With DFT (r2SCAN), we obtain for Bi2NTi6 in P-3m1, trigonal an average interband ε₂ between 800 and 2500 nm of 42.
With DFT (r2SCAN), we obtain for Ru5V3 in Pbam, orthorhombic a Fermi-level DOS projected onto V 3d orbitals (per eV per V atom) of 0.31 and a Fermi-level DOS projected onto Ru 4d orbitals (per eV per Ru atom) of 0.33.